- calcium scandium selenide Ca$_4$ScSe$_5$ [I4/mmm]: r2SCAN+rVV10 volume 24.4 Å³/atom
- intermetallic SrPdAl [Pnma]: DFT (r2SCAN) permittivity at 633 nm (ε1) -4.9, permittivity at 633 nm (ε2) 14